hydroxylated β-Ga2O3(010), with 5.8 terminal OH and 5.8 bridging OH per nm², reaction O-GaMe2* + O3 → O-GaMe(OOOMe)* (oxidant's insertion; following O-H* + GaMe3 → O-GaMe2* + CH4; the grafted Ga is bonded to one O and one OH of the surface), 1.37 nm² cell
functional: r2SCAN+rVV10
d(Ga-O) of the new bond, product: 1.90 angstrom
d(C-O) of the new bond, product: 1.43 angstrom

a-Al₂O₃ (7.2 OH/nm²), reaction O-H* + GaMe3 → O-GaMe2* + CH4 (GaMe3 = trimethylgallium), 1.11 nm² supercell
functional: r2SCAN+rVV10
remark: one patch of a glass that a learned potential made; the slab has a lower form
d(Ga–O) of the new bond in the product: 1.98 angstrom

hydroxylated wurtzite ZnO(0001) with 5.6×10¹⁴ cm⁻² bridging OH groups, reaction O-GaMe2* + H2O → O-GaMe(OH)* + CH4 (co-reactant's ligand exchange; following O-H* + GaMe3 → O-GaMe2* + CH4; the grafted Ga is bonded to one O and one OH of the surface), 1.08 nm² surface cell
functional: r2SCAN+rVV10
remark: the polar slab has an unscreened field
d(Ga-O) of the new bond, product: 1.90 angstrom
d(H-O) of the new bond, product: 0.98 angstrom